When a neutral Zn vacancy (site 4 of 4) in Zn4S3Te in R3m (32-atom cell) is calculated with SCAN+rVV10, the calculated ε(lowest unoccupied) − ε(highest occupied) is 0.000 eV.